Computed values

Crystal	Symmetry	Case	Functional	Remark	Result	measured
Cs2Ga3	I4/mmm, tetragonal	-	r²SCAN	-	formation enthalpy -0.22 eV atom⁻¹	-
tricalcium dinitride	P-3m1, trigonal	-	HSE06	-	unit-cell parameter a 3.872 Å; c-axis lattice parameter 6.638 Å; theoretical density 2.857 g/cm3; mean NN distance 2.414 Å; shortest interatomic distance d_min 2.334 Å	Ca3N2 (cubic, Ia-3): density = 2.67 g/cm³ (298 K)
Mo2As2P	Imm2, orthorhombic	-	r2SCAN+D3(BJ)-ATM	-	N(E) within ~0.4 eV of EF 0.244 states/eV per atom	-
BaCuSbSe3	P21/m, monoclinic	(010) surface, 6.2 Å slab	HISS	-	calculated Eg^dir 1.586 eV	-
Ni2Cu7	P-62m, hexagonal	neutral Cu(Ni), 27-atom supercell	MS-PBEl	-	N(E) within ~0.4 eV of EF 0.573 states/eV per atom	-
In3VO4	Imm2, orthorhombic	-	vdW-DF-C09	-	orientationally averaged effective hole mass (harmonic average) 0.404 m_0	-
W2Fe3P	P63/mmc, hexagonal	-	SevenNet-0 (machine-learned potential)	without LO-TO splitting	highest-frequency Γ mode without LO–TO splitting 374 cm⁻¹	-
LaCuO3	P21/c, monoclinic	(100) surface, 12.8 Å slab	SevenNet-0 (machine-learned potential)	-	surface energy σ 0.62 J/m^2	-
lithium monophosphide	P21/c, monoclinic	(010) surface, 7.4 Å slab	HLE17	-	calculated band gap Eg 0.00 eV	-
Fe2CoNi3	P-3m1, trigonal	(11-20) surface, 6.2 Å slab	PBEsol	-	net magnetization 1.56 μB per atom	-
Ba2HfZrF12	C222, orthorhombic	-	r²SCAN	-	formation enthalpy -4.21 eV atom⁻¹	-
HfTi2SiO8	Imm2	-	LDA	doubtful: it includes the strain energy of another functional's geometry	formation enthalpy -3.34 eV atom⁻¹	-
Mg3Y3Cu2Ga	P-62m, hexagonal	(10-10) surface, 19.3 Å slab	HSE06	-	N(E) within ~0.2 eV of EF 0.517 states/eV per atom	-
InN	F-43m	Nb substituting for In, 1 in 16	HSE06	-	calculated max. energy gap near EF 0.569 eV; calculated HOMO-LUMO gap 0.000 eV	undoped InN (zincblende, F-43m): band gap = 0.61 eV (direct)
Ni4Au2Sn7	C2/m, monoclinic	(100) surface, 19.7 Å slab	WC	doubtful: it includes the strain energy of another functional's geometry	surface energy σ 1.08 J/m^2	-
La8Rh3Co	R-3m, rhombohedral	neutral V(La) (next to 3 Rh), 24-atom supercell	PBEsol	-	N(E) within ~0.4 eV of EF 0.922 states/eV per atom	-
YPtZnAl2	I4mm, tetragonal	(100) surface, 10.2 Å slab	r²SCAN	-	workfunction 4.25 eV	-
TaAu5	C2/m, monoclinic	(100) surface, 11.9 Å slab	r²SCAN	-	N(E) within ~0.2 eV of EF 0.385 states/eV per atom	-
Cu14ZnSn	Amm2, orthorhombic	-	BEEF-vdW	-	N(E) within ~0.4 eV of EF 0.297 states/eV per atom	-
HfPd8Al2	Immm, orthorhombic	(010) surface, 10.3 Å slab	HSE06	doubtful: it includes the strain energy of another functional's geometry	surface energy σ 1.78 J/m^2	-
BaMgCuAs2	I-4m2, tetragonal	Ca(Mg), 1/5 substitution	PBEsol	-	N(E) within ~0.4 eV of EF 0.430 states/eV per atom	-
PtNi2CuAl4	Pmmm	neutral Al-on-Cu antisite, 32-atom cell	r²SCAN	-	N(E) within ~0.4 eV of EF 0.279 states/eV per atom	-
Pb4O2SBr2	C2/m, monoclinic	-	r2SCAN+rVV10	-	orientationally averaged effective hole mass (harmonic average) 1.256 m_0	-
NbMo5PtAg	Pmm2, orthorhombic	Au(Ag), 1/4 substitution	vdW-DF	doubtful: it includes the strain energy of another functional's geometry	substitutional energy -0.84 eV	-
LiReO3	R3c, rhombohedral	(11-20) surface, 7.6 Å slab	AM05	-	N(E) within ~0.2 eV of EF 0.363 states/eV per atom	-
TaWSSe3	P3m1, trigonal	neutral V(Ta) (next to 6 Se), 36-atom supercell	r²SCAN	-	N(E) within ~0.4 eV of EF 0.306 states/eV per atom	-
TaMnFeSn	F-43m, cubic	-	r²SCAN	doubtful	effective mass of electrons 1.61 m_0	-
InAl2P2Sb	P3m1, trigonal	(11-20) surface, 8.1 Å slab	LDA	-	electron affinity (EA) 4.32 eV	-
SnSb2Te4	R-3m, rhombohedral	Cl(Te) (3-fold site), 1/16 substitution	rVV10	-	substitutional energy -0.50 eV	-
Cu3BiS4	I-42m, tetragonal	-	HSE06	-	N(E) within ~0.4 eV of EF 0.232 states/eV per atom	-
ilmenite-type calcium metastannate	-	Sc(Sn), 1/8 substitution	PBEsol	-	substitutional energy -2.17 eV	-
Sc3Sb2S	P-3m1, trigonal	(10-10) surface, 13.6 Å slab	r²SCAN	-	calculated band gap Eg 0.00 eV	-